According to HSE06 on r2SCAN geometries, an O atom (bonded to 2 In, 1 Ga and 1 Zn; to 1 In, 1 Ga and 1 Zn without the defect; 2.89 Å from the defect) at interstitial H (charge -1; as H on metal; nearest metals Zn at 1.6 Å, Zn at 1.7 Å, Zn at 2.5 Å, Zn at 2.9 Å and Zn at 3.1 Å) in low-density a-InGaZnO4 (ρ = 5.53 g/cm³) (remark: such values missed their lab check; a learned potential made the glass; usually not the lowest form at this charge; includes a lasting rearrangement of the glass) has a quadrupole coupling C_Q of ¹⁷O of 2.87 MHz.